First-principles data

[DFT (r2SCAN)] Hf12Co3Pt (Fm-3): volume = 19 Å³ per atom
[PET-OMat-S (machine-learned potential)] Ti3TaCu2 (P4/mmm): volume = 16 Å³ per atom
[PET-MAD-S 1.6 (machine-learned potential)] ZnLi5Cu8 (#12): volume = 12 Å³ per atom
[SG4] Cd2ZnBeSeTe3 (#8): volume = 28 Å³ per atom
[PET-MAD-S 1.6 (machine-learned potential)] TaZrN3 (#62): volume = 11 Å³ per atom
[DFT (r2SCAN)] BaWFeP2 (I-4m2): volume = 20 Å³ per atom
[PET-MAD-S 1.6 (machine-learned potential)] Mo2WO6 (#136): volume = 11 Å³ per atom
[PET-OMat-S (machine-learned potential)] SnCd4STe2Se2 (#12): volume = 26 Å³ per atom
[DFT (PBEsol)] Cu2Ba4HgZnO8 (#139): volume = 17 Å³ per atom
[DFT (LDA)] Cd2HgSSe2 (#1): volume = 27 Å³ per atom
[DFT (r2SCAN)] MgCa2PAs (#36): volume = 25 Å³ per atom
[DFT (PBEsol)] Ga3RhCa (#107): volume = 19 Å³ per atom
[DFT (r2SCAN)] ZrGe3 (Cmcm): volume = 18 Å³ per atom
[PET-OMat-S (machine-learned potential)] Cu3Ni2Rh2 (#12): volume = 12 Å³ per atom
[DFT (LDA)] Ga2Te5 (#12): volume = 30 Å³ per atom
[DFT (PBEsol)] CsAgRuBr6 (P312): volume = 36 Å³ per atom